{"compound": "a-InZnO (In:Zn = 5:1)", "system": "O atom (bonded to 3 In and 1 Zn; 3.11 Å from the defect) at an O vacancy (charge +2; the missing O was bonded to 4 In; nearest metals In at 2.1 Å, In at 2.2 Å, In at 2.4 Å, In at 2.8 Å and In at 3.6 Å)", "method": "HSE06 on r2SCAN geometries", "remark": "such values missed their lab check; a learned potential made the glass", "oxygen-17 quadrupolar coupling C_Q [MHz]": 4.88}
{"compound": "wurtzite AlN with B on 8.33% of the cation sites", "system": "stress-free, one quasi-random Al44B4N48 cell, single domain", "method": "DFT-r2SCAN", "remark": "not checked against measurements", "piezoelectric coefficient e33 [C m⁻²]": 1.33, "piezoelectric coefficient e31 [C m⁻²]": -0.51, "piezoelectric coefficient e15 [C m⁻²]": -0.22, "thin-film piezoelectric stress constant e31,f (clamped) [C m⁻²]": -0.89}
{"compound": "reaction SiOCH(CH2N(CH3)2)(CH3)* → dmap* + Si* on Ni/Si-terminated NiSi(010) (axes b < a < c)", "system": "dmap: 1-dimethylamino-2-propoxide", "method": "r2SCAN+rVV10//rev-vdW-DF2", "remark": "the same calculation in rev-vdW-DF2 missed its lab check", "E_a from the adsorbed reactant [eV]": 0.97}
{"compound": "magnesium oxide", "space_group": "Fm-3m, no. 225", "system": "point defect V_Mg, charge 0, spin 1, about D4h symmetry, nucleus: Mg with 6 O at 2.04 to 2.14 Å, 2.14 Å from the atom with the most spin, mean of 8 alike", "method": "DFT-HSE06", "remark": "HSE06, which gave the structure, may spread the hole too far", "e²qQ/h for ²⁵Mg [MHz]": 3.53, "EFG asymmetry parameter η": 0.55, "atomic spin population (Voronoi partitioning) [electrons]": -0.005, "local s-channel spin population (PAW-sphere projection) [electrons]": -0.001, "integrated p spin density inside the atomic PAW sphere [electrons]": -0.001, "d contribution to the site's PAW-sphere spin magnetisation [electrons]": -0.001}
{"compound": "diamond cubic silicon", "space_group": "Fd-3m, no. 227", "system": "V_Si–In_Si, charge -2, spin 1/2, about C2h symmetry, nucleus: Si with 4 Si at 2.35 to 2.36 Å, 3.91 Å from the atom with the most spin, mean of 4 alike", "method": "DFT-HSE06", "atomic spin population (Voronoi partitioning) [electrons]": 0.014, "local s-channel spin population (PAW-sphere projection) [electrons]": 0.001, "integrated p spin density inside the atomic PAW sphere [electrons]": 0.006}
{"compound": "neutral Ar atom interacting with a neutral I atom in vacuum", "system": "lowest state found, φ defined by V(r) = (Z_1Z_2e²/4πε_0r)φ(r)", "method": "scalar-relativistic r2SCAN", "remark": "not checked against measurements", "screening function φ(2 Å)": 0.000806, "screening function φ(2.2 Å)": 0.000448, "screening function φ(2.4 Å)": 0.000239, "screening function φ(2.6 Å)": 0.000121, "screening function φ(2.8 Å)": 5.6e-05, "screening function φ(3 Å)": 2.2e-05}
{"compound": "InGaZnO4 in the amorphous state", "system": "reaction Ga-O + H2 → Ga-H + H-O of one molecule with one Ga-O bond, one reaction site chosen for a low transition state: 1.89 Å bond, attacked Ga 5-fold coordinated by O, leaving O linked to 2 Ga and 1 Zn, making angles of 96° and 149° with the bond", "method": "rev-vdW-DF2 on r2SCAN+rVV10 geometries", "remark": "barely checked against measurements; a learned potential made the glass; other bonds change too; probably about 0.2 eV too low, to judge by coupled cluster on molecules; the search is unsure in glasses with a metal; reducing the cations instead may be far more favourable; the attacked bond doesn't fully break", "E_TS (vs. free gas + empty glass) [eV]": 1.11}
{"compound": "amorphous 1:4:1 indium-gallium-zinc oxide", "system": "O atom (bonded to 1 In, 1 Ga and 1 Zn; 2.76 Å from the defect) at an O vacancy holding two H (charge +2; as one H on metal and a hydroxyl; the missing O was bonded to 3 Ga; nearest metals Ga at 1.8 Å, Ga at 2.4 Å, Ga at 2.8 Å, Ga at 2.9 Å and Ga at 3.1 Å)", "method": "DFT-r2SCAN", "remark": "not checked against measurements; a learned potential made the glass; without the cell's charged background, about 0.2 eV higher per unit of positive charge; with the core hole its sign may differ", "initial-state O 1s core-level binding energy shift relative to the O average in the defect-free film [eV]": -0.28, "ΔE_B(O 1s, initial state) with respect to the same site in the defect-free cell [eV]": 0.04}
{"compound": "RuAl", "space_group": "Pm-3m", "system": "interstitial He, most stable site, He next to 2 Ru and 4 Al", "method": "DFT-r2SCAN", "He vibrational energy ħω (lowest of three modes, frozen host lattice) [meV]": 50, "He LVM energy (middle of 3 modes, fixed host) [meV]": 50, "energy of the highest of the three local vibrational modes of He in a frozen host lattice [meV]": 96}
{"compound": "oxygen vacancy near the HfO2/Si(001) interface", "system": "3.2 Å deep in a-HfO2 on the lower Si(001) face, interface 2, 3 Hf neighbours", "method": "TASK", "remark": "one site in one model; not converged with the cell's size; a lower structure may be missing; the same calculation in HSE06 missed its lab check", "+2/+1 CTL with respect to the VBM of Si [eV]": 0.20}
{"compound": "a-InZnO (In:Zn = 1:2)", "system": "Zn atom (bonded to 4 O at 1.98 to 2.06 Å), non-defective cell, melt-quench realization 1", "method": "LAK on r2SCAN geometries", "remark": "such values missed their lab check; a learned potential made the glass", "⁶⁷Zn NQCC (C_Q) [MHz]": 18.9}
{"compound": "T1-pentamolybdenum trisilicide", "method": "TASK", "remark": "not checked against measurements", "ballistic conductance per unit area across the (001) plane [×10¹⁵ S/m²]": 0.428, "ballistic conductance per unit area across the (100) plane [×10¹⁵ S/m²]": 0.495, "ballistic conductance per unit area across the (110) plane [×10¹⁵ S/m²]": 0.462, "ballistic conductance per unit area across the (101) plane [×10¹⁵ S/m²]": 0.444, "ballistic conductance per unit area across the (111) plane [×10¹⁵ S/m²]": 0.452, "ballistic conductance per area, mean over all planes [×10¹⁵ S/m²]": 0.467}
{"compound": "B-doped antipolar orthorhombic Pbca ZrO2 with 6.25% B on the cation sites and 1.56% charge-compensating O vacancies on the O sites", "system": "zero pressure, one Zr30B2O63 SQS", "method": "r2SCAN+rVV10", "average QTAIM atomic charge of B [e]": 2.42, "average QTAIM atomic charge of Zr [e]": 2.69, "average QTAIM atomic charge of O [e]": -1.36}
{"compound": "amorphous 1:2:1 indium-gallium-zinc oxide", "system": "O atom (bonded to 2 Ga and 2 Zn; 3.11 Å from the defect) at an O vacancy (charge +2; the missing O was bonded to 3 Ga; nearest metals Ga at 2.5 Å, Ga at 2.6 Å, Ga at 2.8 Å, Zn at 3.5 Å and Ga at 3.6 Å)", "method": "HSE06 on r2SCAN geometries", "remark": "such values missed their lab check; a learned potential made the glass; includes a lasting rearrangement of the glass", "oxygen-17 quadrupolar coupling C_Q [MHz]": 2.89}
{"compound": "dissociation of adsorbed TiI2 into TiI* and I* on Si-terminated C54 TiSi2(111)", "method": "harmonic transition-state theory on optB88-vdW//rev-vdW-DF2", "remark": "the same calculation in rev-vdW-DF2 missed its lab check on barriers", "log10 of the rate constant of the forward reaction in s⁻¹ at 200 °C": 9.7, "log10 of the rate constant of the forward reaction in s⁻¹ at 300 °C": 10.1, "log10 of the rate constant of the forward reaction in s⁻¹ at 400 °C": 10.4, "log10 k_b (s⁻¹ per site, unit coverages) at 300 °C": 11.5}
{"compound": "Mg-substituted ZnO in the layered hexagonal phase, kept flat, with Mg at 16.7% cation-site occupancy", "system": "in-plane lattice fixed to that of wurtzite (0001) at +2% biaxial strain, one Zn40Mg8O48 special quasirandom structure", "method": "DFT-PBEsol", "remark": "not checked against measurements", "energy difference from the wurtzite film, E − E_film(wurtzite) [meV per formula unit]": 130.3}